Calculated properties

According to PET-OMat-S+D3(BJ) (machine-learned potential), Mg₂SiGeP₂As₂ (space group P1) (50% unlike-species pairs, P1 ordering) has an energy difference ΔE with respect to the C2 arrangement having 67% dissimilar-atom pairs of 3.915 meV/atom.